First-principles data

Crystal & Symmetry & Case & Functional & Result & observed \\
\hline
monazite-type calcium selenate & - & - & DFT (r2SCAN) & volume 13.1 Å³ per atom & - \\
Ag$_{2}$ZnSiS$_{4}$ & Pc, monoclinic & - & DD-RSH-CAM with spin-orbit coupling & calculated band gap 3.53 eV & band gap = 3.28 eV (monoclinic, direct) \\
MAX-phase Zr$_{2}$InN (10$\bar{1}$0) & - & slab: large & DFT (r2SCAN) & adsorption energy of OH by r2SCAN -1.93 eV & - \\
Pd$_{2}$B (120) & Pnnm, orthorhombic & - & RPBE & work function 4.81 eV & - \\
Zr$_{5}$Al$_{3}$C & P6$_{3}$/mcm, hexagonal & - & DFT (PBEsol) & volume 18.2 Å³ per atom & - \\
Y$_{16}$TiMo$_{15}$O$_{48}$ & P$\bar{1}$, triclinic & - & r2SCAN+U & net moment 0.03 μB per atom & - \\
MgBeSn2As4 & I-4 & - & G₀W₀@r2SCAN (with r2SCAN's spin-orbit coupling added) & calculated excess of the least direct gap over the band gap by G0W0 with spin-orbit coupling 0.00 eV & - \\
MnZn & Fd$\bar{3}$m, cubic & - & DFT (r2SCAN) & energy of formation -0.10 eV per atom & - \\
Pb$_{16}$Zn$_{4}$Ti$_{4}$Nb$_{7}$AsO$_{48}$ & Cm, monoclinic & - & DFT (r2SCAN) & volume 13.6 Å³ per atom & - \\
AgSbSe & Pnma & - & DFT (r2SCAN) & volume 29.5 Å³ per atom & - \\
Cd8Zn3PtTe12 & P1 & - & r2SCAN+rVV10 & density 6.08 g/cm³; energy above competing phases 86 meV/atom; cohesive energy 2.59 eV/atom & - \\
Tl$_{23}$AgMg$_{4}$Cl$_{32}$ & Cmmm, orthorhombic & - & HSEsol & calculated band gap 3.14 eV & - \\